Relaxed structures from a DFT study of Ti on Si's site at the 90° Shockley partial in Si (Fd-3m)

They can include metastable forms and reference structures, such as a clean host or a free molecule. Learned potentials proposed many of the starting structures, and made any amorphous part.

The defect in the dipole's cell (Si575Ti), relaxed in r2SCAN:
576
Lattice="18.8433 -18.9121 -0.0004 21.0148 18.9121 -0.0003 0 0 15.3992" pbc="T T T"
Si 16.444 -13 0.04
Si 23.081 -12.992 0.044
Si 18.661 -12.209 0.035
Si 25.254 -12.158 0.038
Si 11.927 -9.857 0.027
Si 7.477 -6.654 0.049
Si 9.708 -5.787 0.045
Si 30.719 3.352 0.039
Si 30.713 5.777 0.034
Si 32.942 6.652 0.04
Si 26.256 9.062 0.001
Si 28.496 9.859 0.03
Si 15.167 12.173 0.025
Si 21.754 12.212 0.036
Si 17.338 13.008 0.032
Si 23.969 13 0.046
Si 21.003 -16.152 0.097
Si 16.532 -15.361 0.076
Si 9.698 -3.37 0.066
Si 31.773 -2.861 0.116
Si 5.066 -2.747 0.106
Si 37.881 -0.397 0.147
Si 35.331 2.74 0.078
Si 8.647 2.899 0.128
Si 4.337 3.568 0.1
Si 17.235 15.361 0.079
Si 23.87 15.36 0.088
Si 19.411 16.165 0.086
Si 2.477 0.403 0.188
Si 35.585 0.374 0.162
Si 4.736 -0.391 0.259
Si 31.294 -0.575 0.435
Si 9.092 0.621 0.531
Si 11.362 0.63 1.423
Si 29.064 -0.618 1.477
Si 15.748 -0.395 1.694
Si 26.429 -3.592 1.824
Si 13.151 -3.473 1.823
Si 19.899 -3.544 1.834
Si 28.639 -2.899 1.805
Si 15.452 -2.741 1.821
Si 22.133 -2.738 1.831
Si 22.381 -0.386 1.788
Si 18.012 0.393 1.76
Si 24.621 0.416 1.76
Si 18.287 2.742 1.817
Si 24.959 2.76 1.84
Si 11.776 2.912 1.784
Si 20.523 3.549 1.833
Si 13.991 3.599 1.803
Si 14.052 5.938 1.843
Si 15.292 -9.842 1.926
Si 21.944 -9.847 1.919
Si 28.521 -9.797 1.869
Si 17.524 -9.057 1.916
Si 24.14 -9.041 1.91
Si 30.739 -6.785 1.866
Si 17.558 -6.694 1.877
Si 24.162 -6.697 1.873
Si 13.087 -5.855 1.877
Si 19.791 -5.903 1.871
Si 26.367 -5.929 1.854
Si 27.254 3.51 1.859
Si 20.632 5.908 1.869
Si 27.331 5.882 1.896
Si 16.259 6.705 1.864
Si 22.865 6.701 1.881
Si 9.686 6.799 1.862
Si 16.281 9.05 1.902
Si 22.9 9.064 1.917
Si 11.904 9.811 1.868
Si 18.477 9.856 1.913
Si 25.131 9.85 1.931
Si 17.68 -16.147 2.008
Si 19.88 -15.354 2.01
Si 13.087 -13.023 1.971
Si 19.779 -12.998 1.966
Si 15.313 -12.213 1.96
Si 21.978 -12.202 1.962
Si 10.815 -9.027 1.954
Si 10.829 -6.621 1.957
Si 32.917 -5.976 1.956
Si 6.32 -5.885 1.979
Si 32.857 -3.643 2.019
Si 6.247 -3.513 2.016
Si 34.986 -2.756 2.019
Si 8.468 -2.647 2.027
Si 31.949 2.655 2.007
Si 5.437 2.77 2.034
Si 34.171 3.517 1.999
Si 7.566 3.662 2.04
Si 7.507 5.993 1.968
Si 29.597 6.624 1.952
Si 29.611 9.031 1.954
Si 18.439 12.211 1.951
Si 25.108 12.221 1.965
Si 20.636 13.006 1.963
Si 20.528 15.363 2.005
Si 22.726 16.154 2.017
Si 1.383 -0.4 2.092
Si 38.973 0.402 2.071
Si 34.596 -0.412 2.162
Si 5.809 0.423 2.203
Si 32.312 0.315 2.322
Si 8.088 -0.31 2.389
Si 12.376 -0.303 3.419
Si 28.051 0.316 3.468
Si 25.755 -0.394 3.624
Si 14.671 0.407 3.594
Si 29.652 -3.744 3.749
Si 25.425 -2.738 3.739
Si 12.027 -2.645 3.74
Si 19.076 -0.4 3.702
Si 21.326 0.411 3.718
Si 14.997 2.752 3.72
Si 17.221 3.537 3.745
Si 10.773 3.759 3.735
Si 18.638 -9.843 3.846
Si 25.225 -9.825 3.84
Si 14.17 -9.049 3.847
Si 20.853 -9.049 3.839
Si 27.422 -9.049 3.796
Si 14.199 -6.667 3.808
Si 20.885 -6.691 3.801
Si 27.427 -6.73 3.781
Si 29.644 -6.049 3.78
Si 16.454 -5.902 3.797
Si 23.1 -5.887 3.794
Si 16.554 -3.539 3.754
Si 23.204 -3.53 3.758
Si 18.816 -2.752 3.757
Si 28.397 2.662 3.756
Si 21.605 2.762 3.76
Si 23.865 3.555 3.77
Si 17.326 5.892 3.782
Si 23.969 5.917 3.806
Si 10.779 6.064 3.775
Si 12.998 6.743 3.774
Si 19.539 6.698 3.796
Si 26.222 6.689 3.823
Si 13.002 9.063 3.795
Si 19.573 9.057 3.832
Si 15.199 9.837 3.831
Si 21.787 9.852 3.845
Si 21.002 -16.151 3.942
Si 16.551 -15.35 3.929
Si 16.453 -12.99 3.891
Si 23.081 -12.992 3.892
Si 18.669 -12.203 3.886
Si 25.254 -12.158 3.887
Si 11.93 -9.849 3.878
Si 7.477 -6.654 3.898
Si 9.708 -5.786 3.894
Si 9.697 -3.37 3.916
Si 35.353 2.758 3.937
Si 30.728 3.382 3.903
Si 4.336 3.568 3.947
Si 30.719 5.798 3.89
Si 32.95 6.663 3.892
Si 26.254 9.066 3.855
Si 28.497 9.859 3.879
Si 15.169 12.172 3.874
Si 21.756 12.212 3.881
Si 17.343 13.003 3.884
Si 23.97 13.001 3.893
Si 17.242 15.356 3.933
Si 23.871 15.36 3.933
Si 19.418 16.163 3.94
Si 31.781 -2.884 3.961
Si 5.067 -2.746 3.951
Si 37.933 -0.393 4.021
Si 2.475 0.403 4.018
Si 8.646 2.899 3.978
Si 4.734 -0.391 4.096
Si 35.669 0.401 4.066
Si 31.337 -0.605 4.346
Si 9.09 0.62 4.381
Si 29.089 -0.613 5.313
Si 11.36 0.629 5.273
Si 15.744 -0.394 5.547
Si 22.43 -0.385 5.627
Si 18.006 0.396 5.618
Si 24.7 0.405 5.581
Si 11.775 2.911 5.634
Si 28.521 -9.796 5.718
Si 30.74 -6.781 5.715
Si 17.562 -6.69 5.727
Si 24.168 -6.691 5.722
Si 13.087 -5.853 5.728
Si 19.796 -5.899 5.722
Si 26.374 -5.921 5.701
Si 26.442 -3.583 5.668
Si 13.15 -3.472 5.674
Si 19.907 -3.54 5.685
Si 28.656 -2.892 5.653
Si 15.451 -2.74 5.672
Si 22.144 -2.734 5.681
Si 18.284 2.745 5.67
Si 24.978 2.753 5.684
Si 27.278 3.487 5.69
Si 13.989 3.599 5.654
Si 20.52 3.552 5.687
Si 14.051 5.938 5.695
Si 20.63 5.911 5.72
Si 27.341 5.869 5.738
Si 16.261 6.697 5.711
Si 22.862 6.704 5.734
Si 9.685 6.8 5.712
Si 16.286 9.038 5.745
Si 11.904 9.814 5.719
Si 13.093 -13.015 5.823
Si 19.787 -12.991 5.817
Si 15.32 -12.208 5.812
Si 21.984 -12.197 5.812
Si 15.296 -9.837 5.776
Si 21.949 -9.842 5.769
Si 17.528 -9.053 5.767
Si 10.816 -9.023 5.805
Si 24.144 -9.035 5.76
Si 10.829 -6.618 5.808
Si 32.921 -5.98 5.807
Si 6.319 -5.883 5.828
Si 7.506 5.993 5.818
Si 29.6 6.633 5.805
Si 29.611 9.038 5.806
Si 22.898 9.067 5.769
Si 18.48 9.85 5.761
Si 25.129 9.853 5.783
Si 18.448 12.204 5.798
Si 25.106 12.224 5.816
Si 20.644 13.002 5.811
Si 17.696 -16.14 5.861
Si 19.892 -15.347 5.861
Si 32.863 -3.646 5.872
Si 6.244 -3.51 5.865
Si 34.994 -2.757 5.87
Si 8.466 -2.647 5.876
Si 1.421 -0.398 5.941
Si 39.036 0.414 5.923
Si 31.963 2.663 5.861
Si 5.434 2.77 5.883
Si 34.185 3.525 5.854
Si 7.564 3.661 5.889
Si 20.541 15.357 5.853
Si 22.736 16.153 5.865
Si 34.624 -0.411 6.03
Si 5.798 0.422 6.051
Si 8.081 -0.309 6.238
Si 32.339 0.326 6.208
Si 12.372 -0.303 7.27
Si 28.097 0.338 7.32
Si 14.666 0.407 7.444
Si 19.095 -0.399 7.546
Si 25.794 -0.393 7.483
Si 27.426 -9.044 7.646
Si 27.433 -6.723 7.63
Si 29.651 -6.039 7.632
Si 16.456 -5.9 7.647
Si 23.107 -5.882 7.644
Si 29.668 -3.731 7.6
Si 16.556 -3.537 7.603
Si 23.216 -3.525 7.608
Si 18.819 -2.749 7.605
Si 25.443 -2.734 7.589
Si 12.025 -2.645 7.59
Si 21.357 0.408 7.557
Si 28.418 2.679 7.61
Si 14.996 2.751 7.571
Si 21.613 2.76 7.606
Si 17.218 3.54 7.597
Si 23.875 3.547 7.614
Si 10.771 3.76 7.585
Si 17.323 5.897 7.636
Si 10.778 6.065 7.625
Si 12.995 6.747 7.626
Si 19.538 6.7 7.648
Si 13 9.07 7.648
Si 16.461 -12.985 7.742
Si 23.083 -12.99 7.744
Si 18.675 -12.198 7.736
Si 25.256 -12.155 7.737
Si 11.933 -9.845 7.729
Si 18.642 -9.839 7.697
Si 25.229 -9.821 7.69
Si 14.172 -9.045 7.697
Si 20.857 -9.045 7.689
Si 7.475 -6.65 7.748
Si 14.201 -6.665 7.657
Si 20.891 -6.687 7.651
Si 9.707 -5.785 7.744
Si 30.725 5.805 7.74
Si 23.972 5.911 7.652
Si 26.226 6.678 7.666
Si 32.956 6.669 7.745
Si 19.572 9.058 7.684
Si 26.256 9.06 7.702
Si 15.206 9.818 7.673
Si 21.786 9.853 7.697
Si 28.494 9.864 7.728
Si 15.187 12.145 7.707
Si 21.755 12.213 7.735
Si 17.354 12.993 7.728
Si 23.969 13.002 7.746
Si 21.004 -16.15 7.797
Si 16.561 -15.344 7.781
Si 9.695 -3.369 7.766
Si 31.801 -2.882 7.82
Si 5.067 -2.746 7.805
Si 35.368 2.761 7.788
Si 8.644 2.899 7.827
Si 30.748 3.392 7.757
Si 4.338 3.569 7.799
Si 17.261 15.344 7.774
Si 23.871 15.362 7.787
Si 19.434 16.16 7.784
Si 37.985 -0.392 7.851
Si 2.478 0.404 7.883
Si 35.749 0.412 7.891
Si 4.736 -0.39 7.956
Si 9.086 0.621 8.231
Si 31.426 -0.596 8.265
Si 11.356 0.629 9.123
Si 29.116 -0.619 9.183
Si 15.746 -0.395 9.392
Si 24.722 0.402 9.437
Si 26.447 -3.58 9.524
Si 13.15 -3.472 9.523
Si 19.909 -3.539 9.533
Si 28.668 -2.896 9.516
Si 15.451 -2.74 9.52
Si 22.148 -2.733 9.528
Si 22.443 -0.385 9.478
Si 18.009 0.395 9.458
Si 18.287 2.745 9.517
Si 24.982 2.752 9.534
Si 11.774 2.911 9.484
Si 27.279 3.486 9.541
Si 13.988 3.598 9.503
Si 20.523 3.551 9.532
Si 14.052 5.937 9.543
Si 15.298 -9.836 9.626
Si 21.95 -9.841 9.619
Si 28.522 -9.793 9.569
Si 17.529 -9.052 9.617
Si 24.147 -9.032 9.611
Si 30.742 -6.766 9.572
Si 17.564 -6.689 9.576
Si 24.172 -6.688 9.573
Si 32.945 -6.027 9.638
Si 13.087 -5.853 9.578
Si 19.798 -5.898 9.571
Si 26.381 -5.918 9.552
Si 20.631 5.91 9.568
Si 27.341 5.868 9.588
Si 29.597 6.642 9.649
Si 16.259 6.703 9.566
Si 22.864 6.702 9.58
Si 9.686 6.802 9.562
Si 16.283 9.047 9.604
Si 22.899 9.065 9.617
Si 11.901 9.824 9.575
Si 18.479 9.852 9.614
Si 25.13 9.851 9.63
Si 17.692 -16.143 9.716
Si 19.889 -15.349 9.714
Si 13.099 -13.014 9.673
Si 19.786 -12.992 9.669
Si 15.323 -12.206 9.662
Si 21.984 -12.196 9.663
Si 10.816 -9.022 9.655
Si 10.829 -6.618 9.658
Si 6.319 -5.884 9.68
Si 32.904 -3.714 9.683
Si 6.245 -3.511 9.718
Si 35.016 -2.773 9.705
Si 8.466 -2.647 9.727
Si 31.985 2.645 9.699
Si 5.436 2.771 9.735
Si 34.193 3.527 9.705
Si 7.565 3.663 9.74
Si 7.508 5.995 9.669
Si 29.609 9.043 9.652
Si 18.445 12.206 9.655
Si 25.107 12.222 9.665
Si 20.641 13.004 9.665
Si 20.537 15.36 9.71
Si 22.733 16.155 9.72
Si 1.409 -0.397 9.805
Si 34.737 -0.416 9.829
Si 39.014 0.408 9.796
Si 5.802 0.423 9.906
Si 8.083 -0.309 10.09
Si 32.528 0.329 10.079
Si 12.374 -0.303 11.118
Si 28.103 0.323 11.241
Si 25.799 -0.416 11.347
Si 14.669 0.407 11.291
Si 25.439 -2.752 11.448
Si 12.026 -2.645 11.44
Si 19.086 -0.399 11.389
Si 21.342 0.41 11.394
Si 14.997 2.751 11.419
Si 17.22 3.539 11.445
Si 10.772 3.76 11.435
Si 18.638 -9.844 11.547
Si 25.236 -9.811 11.54
Si 14.17 -9.048 11.547
Si 20.854 -9.049 11.539
Si 27.435 -9.029 11.496
Si 14.2 -6.667 11.507
Si 20.888 -6.69 11.5
Si 27.447 -6.701 11.483
Si 29.664 -5.991 11.49
Si 16.454 -5.902 11.496
Si 23.104 -5.886 11.494
Si 29.721 -3.66 11.476
Si 16.555 -3.538 11.451
Si 23.209 -3.529 11.458
Si 18.817 -2.75 11.452
Ti 30.696 -0.693 11.536
Si 28.417 2.681 11.462
Si 21.61 2.761 11.453
Si 23.872 3.55 11.46
Si 17.325 5.895 11.485
Si 23.971 5.914 11.5
Si 10.779 6.065 11.474
Si 12.998 6.743 11.473
Si 19.539 6.7 11.497
Si 26.225 6.682 11.514
Si 13.003 9.063 11.494
Si 19.572 9.058 11.535
Si 15.201 9.833 11.536
Si 21.786 9.852 11.546
Si 21.006 -16.149 11.648
Si 16.547 -15.355 11.634
Si 16.452 -12.995 11.593
Si 23.086 -12.986 11.594
Si 18.668 -12.204 11.588
Si 25.259 -12.148 11.587
Si 11.932 -9.848 11.578
Si 7.476 -6.653 11.599
Si 9.707 -5.786 11.595
Si 9.696 -3.369 11.616
Si 31.922 -2.863 11.6
Si 35.353 2.74 11.643
Si 30.741 3.402 11.585
Si 4.34 3.572 11.65
Si 30.718 5.811 11.577
Si 32.95 6.665 11.591
Si 26.255 9.062 11.551
Si 28.495 9.861 11.58
Si 15.175 12.166 11.583
Si 21.755 12.212 11.585
Si 17.347 12.999 11.586
Si 23.969 13.001 11.596
Si 17.246 15.349 11.637
Si 23.87 15.361 11.638
Si 19.421 16.161 11.642
Si 5.067 -2.746 11.656
Si 37.948 -0.394 11.734
Si 2.477 0.405 11.738
Si 8.646 2.899 11.678
Si 4.735 -0.391 11.807
Si 35.686 0.381 11.791
Si 9.089 0.62 12.081
Si 11.36 0.629 12.973
Si 15.746 -0.395 13.241
Si 28.981 -0.523 13.316
Si 22.416 -0.387 13.312
Si 18.009 0.395 13.307
Si 24.68 0.407 13.272
Si 11.775 2.911 13.333
Si 28.521 -9.795 13.418
Si 30.739 -6.778 13.415
Si 17.557 -6.697 13.426
Si 24.167 -6.692 13.424
Si 13.086 -5.854 13.427
Si 19.791 -5.904 13.42
Si 26.374 -5.923 13.407
Si 26.45 -3.587 13.379
Si 13.151 -3.473 13.373
Si 19.902 -3.544 13.381
Si 28.657 -2.849 13.386
Si 15.451 -2.741 13.369
Si 22.139 -2.737 13.377
Si 18.286 2.744 13.367
Si 24.973 2.754 13.38
Si 27.271 3.492 13.392
Si 13.99 3.597 13.353
Si 20.522 3.551 13.381
Si 14.053 5.936 13.393
Si 20.631 5.91 13.418
Si 27.338 5.871 13.435
Si 16.26 6.702 13.415
Si 22.864 6.702 13.429
Si 9.685 6.801 13.41
Si 11.902 9.816 13.413
Si 13.069 -13.052 13.519
Si 19.784 -12.995 13.518
Si 15.3 -12.229 13.51
Si 21.982 -12.199 13.512
Si 15.286 -9.853 13.475
Si 21.947 -9.844 13.469
Si 17.519 -9.063 13.466
Si 10.815 -9.026 13.504
Si 24.144 -9.036 13.461
Si 10.828 -6.62 13.507
Si 32.913 -5.971 13.507
Si 6.319 -5.884 13.53
Si 31.901 2.58 13.522
Si 34.133 3.475 13.544
Si 7.507 5.994 13.518
Si 29.599 6.628 13.502
Si 16.283 9.045 13.455
Si 29.611 9.034 13.505
Si 22.898 9.066 13.467
Si 18.478 9.853 13.465
Si 25.13 9.851 13.48
Si 18.442 12.208 13.506
Si 25.107 12.222 13.515
Si 20.64 13.003 13.516
Si 17.689 -16.146 13.565
Si 19.887 -15.35 13.564
Si 32.859 -3.639 13.581
Si 6.245 -3.512 13.568
Si 34.984 -2.743 13.559
Si 8.466 -2.647 13.578
Si 32.021 0.166 13.612
Si 5.437 2.77 13.585
Si 7.566 3.662 13.59
Si 20.533 15.358 13.559
Si 22.73 16.153 13.57
Si 1.407 -0.399 13.657
Si 34.447 -0.425 13.653
Si 39.012 0.407 13.651
Si 5.803 0.423 13.757
Si 8.084 -0.309 13.94
Si 12.377 -0.303 14.968
Si 14.671 0.406 15.142
Si 19.085 -0.401 15.238
Si 25.654 -0.397 15.223
Si 21.341 0.409 15.247
Si 27.883 0.372 15.157
Si 27.422 -9.05 15.346
Si 20.881 -6.695 15.35
Si 27.426 -6.731 15.334
Si 29.643 -6.051 15.331
Si 16.452 -5.904 15.345
Si 23.095 -5.892 15.344
Si 29.657 -3.747 15.311
Si 16.553 -3.54 15.301
Si 23.197 -3.537 15.307
Si 18.816 -2.752 15.302
Si 25.418 -2.75 15.293
Si 12.027 -2.645 15.289
Si 28.366 2.69 15.333
Si 14.998 2.75 15.269
Si 21.609 2.76 15.303
Si 17.221 3.538 15.295
Si 23.869 3.55 15.311
Si 10.773 3.76 15.284
Si 17.325 5.895 15.336
Si 23.971 5.913 15.35
Si 10.779 6.066 15.323
Si 12.998 6.745 15.321
Si 19.539 6.699 15.348
Si 13.001 9.067 15.341
Si 18.633 -9.848 15.395
Si 25.225 -9.825 15.39
Si 14.166 -9.053 15.395
Si 20.849 -9.054 15.388
Si 14.198 -6.671 15.356
Si 26.225 6.682 15.365
Si 19.572 9.058 15.385
Si 15.198 9.838 15.381
Si 21.786 9.852 15.397
